Simulation summary

With transition-state theory on r2SCAN+rVV10 (no better than guessing on published processes), we obtain for the initial uptake of tetrakis(dimethylamido)titanium after the inhibitor bis(dimethylamino)dimethylsilane (100 Pa; a layer with a one-molecule gap in each cell wherever it stays) on Ru(0001) (bare) against a-Si₃N₄ terminated by NH₂ at 4.3 per nm² and NH at 4.3 per nm² (precursor pressure of 10 Pa) (remark: this method missed its lab check on sticking probabilities; first steps on ideal surfaces, not a film's selectivity; one patch of a glass that a learned potential made; the slab has a lower form; this approach missed its lab check on selectivity; uptake on Ru(0001) may be too high) a log10 of the uptake rate on Ru(0001) over that on Si3N4 (150 °C) of 1.1, a log10 of the uptake rate on Ru(0001) over that on Si3N4 (250 °C) of 0.4 and a log10 of the uptake rate on Ru(0001) over that on Si3N4 (350 °C) of -0.1.